DFT results

compound & space group & case & method & result & measured \\
\hline
VFeO$_{4}$ & I4$_{1}$md, #109 & - & DFT (r2SCAN) & magnetization M 0.00 μB/atom & - \\
YLuKRbO$_{4}$ & Pmma, #51 & - & DFT (r2SCAN) & magnetization M 0.00 μB/atom & - \\
Rb3LaF6 & P21/c & - & GW (G0W0 from r2SCAN) & calculated E$_{g}$ 10.02 eV & - \\
LaF$_{3}$ & P6$_{3}$/m, #176 & - & PBE0 & ΔE$_{f}$ -4.37 eV per atom & LaF3 (P-3c1): formation enthalpy = -1699.5 kJ/mol, or -4.4036 eV/atom (298 K) \\
CuCeCsS$_{3}$ & Cmcm, #63 & - & hybrid DFT (HSE06) & calculated direct band gap 1.94 eV & - \\
V$_{2}$CaO$_{5}$ & Cmcm, #63 & - & r2SCAN+rVV10 & magnetization M 0.00 μB/atom & - \\
GaCoFe$_{2}$ & P-43m, #215 & - & DFT (PBE) & calculated E$_{g}$ 0.00 eV & - \\
Gd3CTeBr2 & I4122 & - & r2SCAN+rVV10 & crystal density 7.13 g/cm^3; energy above the lowest-energy combination of other phases 89 meV/atom; cohesive energy per atom 5.15 eV per atom; electronic density of states at the Fermi level N(E$_{F}$) 0.28 per eV per atom & - \\
FeCu$_{2}$I$_{4}$ & I-42m, #121 & - & r2SCAN+U & largest atomic magnetic moment 3.57 μ_B; J$_{s}$ 0.00 T; energy gain of the FM state over the most stable alternative spin configuration -2 meV per magnetic atom & - \\
K3Ca2La3S8 & R-3m & - & DFT (r2SCAN) & crystal density 3.29 g/cm^3; energy above the lowest-energy combination of other phases 46 meV/atom; cohesive energy per atom 4.85 eV per atom & - \\
CH$_{9}$P$_{2}$O$_{2}$N & P1, #1 & - & r2SCAN+D4 & average volume per atom 10.6 A^3/atom & - \\
CrMn$_{2}$Cl$_{6}$ & Pnnm, #58 & - & r2SCAN+U & ΔE$_{f}$ -1.51 eV per atom & - \\
CrMnO$_{4}$ & Cmcm, #63 & double counting: following, kelvin: 600 & PBEsol+DMFT at 600 K, paramagnetic & paramagnetic bandgap E$_{g}$ calculated with DMFT 1.5 eV; largest long-time local moment (z component, paramagnetic DMFT) 4.7 μ_B; largest instantaneous local magnetic moment along one axis from DMFT 4.75 μ_B & - \\
SnInTe & P-3m1, #164 & - & hybrid DFT (HSE06) & calculated direct band gap 0.46 eV & - \\
Al3Nb6O11 & P-3m1 & - & DFT (r2SCAN) & crystal density 6.03 g/cm^3; energy above the lowest-energy combination of other phases 129 meV/atom; cohesive energy per atom 6.57 eV per atom; electronic density of states at the Fermi level N(E$_{F}$) 0.32 per eV per atom & - \\
Pb2La2O7 & Fd-3m & - & DFT (r2SCAN) & crystal density 8.00 g/cm^3; energy above the lowest-energy combination of other phases -112 meV/atom; cohesive energy per atom 5.36 eV per atom & - \\
Cd$_{2}$Pd$_{2}$Sr & I4/mmm, #139 & - & r2SCAN+rVV10 & bulk modulus B 73 GPa & - \\
RhFeSb & F-43m, #216 & - & DFT (r2SCAN) & magnetization M 1.32 μB/atom & - \\
Tl$_{3}$PtI & Pm-3m, #221 & - & r2SCAN+rVV10 & crystal density 10.16 g/cm^3; energy above the lowest-energy combination of other phases -36 meV/atom; cohesive energy per atom 3.33 eV per atom; electronic density of states at the Fermi level N(E$_{F}$) 0.11 per eV per atom & - \\
2H-SiC & P6$_{3}$mc, #186 & - & DFT (PBE) & magnetization M 0.00 μB/atom & - \\
Mn$_{2}$Zn$_{7}$O$_{9}$ & Cm, #8 & - & r2SCAN+U & crystal density 5.41 g/cm^3; energy above the lowest-energy combination of other phases 11 meV/atom & - \\
MoScMn$_{2}$O$_{6}$ & R3, #146 & - & DFT (r2SCAN) & crystal density 5.09 g/cm^3; cohesive energy per atom 5.76 eV per atom & - \\
vacancy-ordered double perovskite Cs$_{2}$TeI$_{6}$ & - & - & HSE06, on r2SCAN+rVV10's cells & pressure derivative of the HSE06 energy gap -192.4 meV per GPa; dE_g/d(ln V) (HSE06) 2.69 eV & - \\
Co$_{4}$NaS$_{4}$ & I4/m, #87 & - & DFT (PBE) & average volume per atom 15.6 A^3/atom & - \\